DFT results

| crystal | space group | system | method | calculated band gap [eV] |
|---|---|---|---|---|
| Sr4AgCu3 | Pmm2 | -0.5% uniaxial strain along [100] | vdW-DF | 0.00 |
| carbon dioxide phase I | - | at p = 1 GPa | HSEsol | 8.60 |
| H2TaNbO6 | R3 | - | GW (G0W0@r²SCAN) | 3.55 |
| NbIr3 | Pm-3m | - | HSE06 | 0.00 |